Simulation summary

Q: What does transition-state theory on PBEsol with r2SCAN+rVV10's prefactor give for a single phosphorus atom on the (100) face of rhodium (remark: the same calculation in r2SCAN+rVV10 missed its lab check on barriers)?
A: The jump rate per path along the easiest diffusion direction at 25 °C is 1e-12 s⁻¹, the jump rate per path along the easiest diffusion direction at 100 °C is 9.6e-08 s⁻¹, the jump rate per path along the easiest diffusion direction at 250 °C is 0.045 s⁻¹ and the jump rate per path along the easiest diffusion direction at 400 °C is 64 s⁻¹.

Q: What does transition-state theory on r2SCAN+rVV10 give for an adsorbed Co monomer on compressively strained Al(111) (1.5%, biaxial) (remark: not checked against measurements; the adatom is metastable, as it's lower once it enters or rearranges the surface; functionals disagree on its spin; only a scale, as the barrier is under 3 kT)?
A: The jump rate per path along the easiest diffusion direction at 250 °C is 2.3e+11 s⁻¹ and the jump rate per path along the easiest diffusion direction at 400 °C is 4.3e+11 s⁻¹.